First-principles data

ordered In0.25Al0.75P [#215], Cu at an interstitial site (Cu_{i}), alloy with ordered site occupancies by DD-RSH-CAM => nearest-neighbour Cu–P distance, charge state +1 2.35 Å